MnP-type NiSi with Mn substituted on Si sites at the (011) twin boundary, 1 solute atom per 0.66 nm² by DFT-PBEsol (remark: not checked against measurements) → Rice-Wang change in the work of separation per solute atom (negative if embrittling) (solute at its most stable site on either fracture surface) -0.42 eV
the gas-phase abstraction Ru(cymene)(chd) + H → Ru(cyclo[CH2CHCHCHCHCH])(cymene) + H2, chd: 1,3-cyclohexadiene, cymene: p-cymene by ωB97X-D3(BJ) → reaction entropy at 298 K and 1 bar 32.0 J/(mol K), zero-point contribution to the reaction enthalpy -10.1 kJ/mol
reaction Mo((CH3)3CN)(NH2)* → Mo((CH3)3CN)(NH)* + H* on Mo/N-terminated β-Mo2N(001) by r2SCAN+rVV10//rev-vdW-DF2 (remark: the same calculation in rev-vdW-DF2 missed its lab check; the program warned about an electronic state) → activation barrier from the adsorbed reactant 1.21 eV
Cu [Fm-3m], As_Cu at the unstable stacking fault along the 1/2[1-10] slip path on (110) by DFT-r2SCAN → Bader charge of As (on the site nearest the fault plane) -0.35 e, distance from As to its nearest atom (on the site nearest the fault plane) 2.357 Å, Bader charge of As (far from the fault) -0.37 e, distance from As to its nearest atom (far from the fault) 2.565 Å, relaxation volume (far from the fault) 4.9 Å³
interstitial H in a stack of amorphous SiO2 between Mo(110) electrodes with 1.8 more O per nm², 3.8 Å inside the electrode from interface 1, 8.9×10¹³ per cm² by DFT-r2SCAN (remark: one site in one model; includes a wider rearrangement of the stack; not checked against measurements) → formation energy at the electrode's Fermi level (against H2 molecules) 0.38 eV
bare C54-TiSi2(001), intact adsorbed WF6, coverage 0.64 per nm² by r2SCAN on r2SCAN+rVV10 geometries (remark: the thin slab distorts; the surface is metastable, as it has a lower form; at best metastable, as a reacted form is lower) → work function with the adsorbate 5.16 eV
[VO3Cl]²⁻(aq), tetrahedrally coordinated, S = 0 state by B3LYP-D4/C-PCM with no outer waters → zero-point energy 25.7 kJ/mol, coordination number of V 4
wurtzite GaN, Sb atom occupying a N lattice site, spin magnetic moments of 2 and 1 μB in charge states +2 and +1, respectively by DFT-HSE06 (remark: the spin is unsure; such values missed their lab check) → emission width at 0 K (electron capture at charge +2) 0.37 eV
m-phase Hf0.5Zr0.5O2 (P21/c) containing gadolinium at 3.12% and tantalum at 3.12% of all cations, fully relaxed, single Hf15Zr15GdTaO64 SQS by r2SCAN+rVV10 (remark: not checked against measurements) → energy relative to the polar Pca21 phase -34.4 meV per formula unit
RuAl(110) (clean surface), C atom (bonded to 2 F and C, and to Ru of the surface; one of 2 alike) of intact adsorbed hexafluorobutadiene, θ = 1.00 nm⁻² by PBEsol ΔSCF on r2SCAN+rVV10 geometries (remark: its lab check passed, but had no case like this; at best metastable, as a reacted form is lower) → core-level C 1s binding energy (from the Fermi level, calibrated to one measured line) 287.72 eV
an O vacancy in amorphous Ga-Zn oxide (Ga:Zn = 1:5), 150-atom sample no. 5 by r2SCAN + transition-state theory (remark: a learned potential made the glass; not checked against measurements) → activation energy of the defect's diffusivity (charge +2, 100 to 400 °C) 1.42 eV, log10 of the diffusivity's Arrhenius prefactor in cm²/s (charge +2, 100 to 400 °C) -1.4
the gas-phase dissociative electron attachment e⁻ + SiHFClI → SiHClI⁻ + F by CCSD(T)//ωB97X-D3(BJ) (remark: not checked against measurements) → thermochemical threshold energy at 0 K 3.92 eV
the gas-phase dissociation TiCp2Cl2⁺ → TiCp2Cl⁺ + Cl by ωB97M-V//ωB97X-D3(BJ) (remark: not checked against measurements) → dissociation energy at 0 K 1.62 eV
process Al(acac)I_ad → AlI_ad + acac_ad on IrAl(110) (mixed Al/Ir termination), acac: acetylacetonate by harmonic transition-state theory on RPBE//rev-vdW-DF2 (remark: DFT didn't follow the whole path) → log10 of the forward rate constant in s⁻¹ (200 °C) -0.5, log10 of the forward rate constant in s⁻¹ (300 °C) 1.9, log10 of the forward rate constant in s⁻¹ (400 °C) 3.6, log10 of the backward rate constant in s⁻¹ (300 °C, per site at unit coverages) 7.4
zinc-blende AlP [F-43m], Sn atom occupying an Al lattice site, defect charge of +1 by DFT-r2SCAN → on-site force constant of Sn (in any direction) 12.7 eV/Å²
ZnGaInO4 [P2/m], interstitial N atom, Ga and Zn ordered in rows, charge +1, spin 1, about Cs symmetry, nucleus: Ga with 5 O at 1.87 to 2.11 Å, 2.59 Å from the atom with the most spin by PBEsol on HSE06 geometries (remark: this charge is never the stable one) → quadrupole coupling eQVzz/h of ⁶⁹Ga 11.3 MHz, net spin on the atom (in its Voronoi cell) 0.012 electrons
Si(111), with one H on each top Si atom, etch step (*Si)3SiBr + Br2(g) → (*Si)2SiBr2 + *SiBr (Br2 breaking the Si-Si back bond), 1.15 nm² cell by HSE06-D3(BJ)//r2SCAN+rVV10 (remark: not checked against measurements) → adsorption energy before reaction (negative if bound) -0.36 eV
gas-phase dissociation VMe3⁺ (rearranged) → VMe2 + CH3⁺ by ωB97M-V//ωB97X-D3(BJ) (remark: not checked against measurements) → dissociation energy at 0 K 5.51 eV
amorphous In-Ga-Zn oxide (In:Ga:Zn = 4:2:3), O atom (bonded to 3 In and 1 Ga at 1.86 to 2.28 Å), defect-free, quenched sample 4 by DFT-r2SCAN (remark: such values missed their lab check; a learned potential made the glass) → quadrupole coupling C_Q of ¹⁷O 2.64 MHz, field-gradient asymmetry η 0.57
amorphous mixed oxide of indium, gallium and zinc in the atomic proportions 1:1:2, O atom (bonded to 1 In, 1 Ga and 2 Zn; 3.20 Å from the defect) at an O vacancy holding one H (charge +1; as H on metal; the missing O was bonded to 1 In, 1 Ga and 2 Zn; nearest metals In at 2.0 Å, Zn at 2.3 Å, Zn at 2.4 Å, Ga at 2.7 Å and Zn at 3.5 Å) by LAK on r2SCAN geometries (remark: such values missed their lab check; a learned potential made the glass; includes a lasting rearrangement of the glass) → quadrupole coupling C_Q of ¹⁷O 2.86 MHz
amorphous In-Ga-Zn oxide (In:Ga:Zn = 1:1:4), O atom (bonded to 4 Zn; 3.06 Å from the defect) at an O vacancy (charge 0; the missing O was bonded to 1 Ga and 2 Zn; nearest metals Zn at 1.5 Å, Ga at 1.6 Å, Zn at 1.8 Å, Zn at 3.4 Å and In at 3.6 Å) by HSE06 on r2SCAN geometries (remark: such values missed their lab check; a learned potential made the glass) → quadrupole coupling C_Q of ¹⁷O -1.67 MHz
I atom transfer from adsorbed Al(C2H5)3I to the Al-terminated θ-CuAl2(001) surface, leaving Al(C2H5)3* by optB88-vdW//rev-vdW-DF2 (remark: the same calculation in rev-vdW-DF2 missed its lab check; only an estimate, as no saddle converged) → activation barrier from the adsorbed reactant 0.45 eV
Al2O3 on Al0.25Ga0.75N(0001), Ga atom (bonded to 4 N at 1.95 to 1.96 Å; 6.0 Å into the Al0.25Ga0.75N from the interface at the Ga face (0001) of Al0.25Ga0.75N) in a stack by PBEsol ΔSCF on HSE06 geometries (remark: atoms' shifts narrowly missed their lab check; one small model of the interface; the glass has partly ordered) → core-level Ga 2p binding-energy shift (relative to the mean line inside the Al0.25Ga0.75N) 0.00 eV, initial-state part of the Ga 2p shift (relative to the mean line inside the Al0.25Ga0.75N) 0.00 eV, final-state (screening) part of the Ga 2p shift (relative to the mean line inside the Al0.25Ga0.75N) 0.00 eV
H_i in a-Ga2O3, mean of the values at the individual sites by DD-PBE0 (remark: a learned potential made the glass; not checked against measurements; leaves out levels buried in the valence band, so may be too shallow; some of its traps are shallow in r2SCAN, and may ionise in a larger cell) → filled Kohn-Sham defect level relative to the conduction band minimum (charge -1, as a hydroxyl beside two trapped electrons) -3.15 eV
protolytic ligand substitution of TiCl4(g) with CH3CH(CH3)OH(g) that produces Ti(CH3CH(CH3)O)Cl3(g) and releases HCl(g) by transition-state theory with Eckart tunneling on CCSD(T)//ωB97X-D3(BJ) (remark: the same calculation in ωB97M-V missed its lab check on rates; its basis overbinds saddles with such heavy atoms, so the barrier is probably too low) → log10 of the rate constant in cm³ molecule⁻¹ s⁻¹ (100 °C, high-pressure limit) -16.7, log10 of the rate constant in cm³ molecule⁻¹ s⁻¹ (200 °C, high-pressure limit) -16.3, log10 of the rate constant in cm³ molecule⁻¹ s⁻¹ (300 °C, high-pressure limit) -16.0, log10 of the rate constant in cm³ molecule⁻¹ s⁻¹ (400 °C, high-pressure limit) -15.8
C [Fd-3m], ordered alloy formed by replacing 1 out of every 16 C atoms with Ga, charge-neutral C15Ga cell with F-43m symmetry by RPBE → mean lattice constant a (of the host's cell) 3.744 Å
Al(Me-amd)(CH3) adsorbed on Rh(111), Me-amd: N,N'-dimethylacetamidinate by rev-vdW-DF2 (remark: this method missed its lab check) → formation energy (against Al(s), CH4(g), NH3(g) and H2(g)) 1.30 eV
gaseous Cu(hfac)(C2H4), hfac: hexafluoroacetylacetonato by PBE0-D3(BJ) → dipole moment 3.39 D, HOMO energy -7.54 eV, calculated HOMO-LUMO gap 5.09 eV, zero-point energy 318.8 kJ/mol, standard entropy at 298 K 532 J/(mol K), harmonic wavenumber of the strongest infrared band 1195 cm-1
dissociative electron ionisation of an isolated H2O2 molecule giving neutral HO2, H⁺ and 2 outgoing electrons, parent molecule: hydrogen peroxide by CCSD(T)//ωB97X-D3(BJ) → thermochemical threshold energy at 0 K 17.28 eV
a shorted capacitor of polar (Pca21) Hf0.5Zr0.5O2 (001) between Mo(110) electrodes, 8 cation planes thick, ordered alloy, bcc Mo strained to fit the film, abrupt single-domain model, polarization counted from cubic fluorite, with Nb in place of all the outermost cations and 1/2 O added for each outermost cation at its top interface, polarized away from the top interface by RPBE on r2SCAN+rVV10 geometries (remark: not checked against measurements) → shift of the top interface's electron barrier from the stoichiometric interface's 0.42 eV
gaseous AlMe(iPr), name: isopropyl(methyl)aluminium by PBE0-D3(BJ)//ωB97X-D3(BJ) (remark: not checked against measurements) → vertical ionization energy 6.84 eV, vertical electron affinity 0.55 eV, adiabatic electron affinity 0.85 eV, anion vertical detachment energy 1.07 eV
isolated neutral Pd–Sn diatomic system, lowest electronic state found, relative to the separated-atom limit by scalar-relativistic Hartree-Fock (remark: not checked against measurements) → interaction energy (0.35 Å apart) 8828.2 eV, interaction energy (0.4 Å apart) 6090.4 eV, interaction energy (0.45 Å apart) 4402.0 eV, interaction energy (0.5 Å apart) 3277.8 eV, interaction energy (0.6 Å apart) 1874.4 eV, interaction energy (0.7 Å apart) 1075.0 eV